DFT results

## Sn2S3Se (Ima2)
PBEsol results
volume: 23.9 Å³ per atom